DFT results

compound  space group  system  theory  result
NaSrAs  F-43m  neutral Li interstitial, 24-atom cell, from the pure elements  SevenNet-0 (machine-learned potential)  defect formation energy -0.09 eV
Cu2VS4  -  As substituting for S in a sheet, 1 in 16  HSE  density of states within about 0.4 eV of the Fermi level 0.245 states/eV per atom